Y2IrSi2 in No. 12, Zn(Si) center (next to 1 Ir, 1 Si and 7 Y), 1 out of 12 by r2SCAN => cell parameter a 10.66 angstrom, lattice parameter b 4.201 angstrom, c-axis length 10.08 angstrom, average distance from the dopant site to its 9 nearest neighbors 2.926 angstrom, change in average atomic volume 0.648 %
Y5Sn3 in No. 193 by rev-vdW-DF2 => density of states within about 0.4 eV of the Fermi energy 0.690 states/eV per atom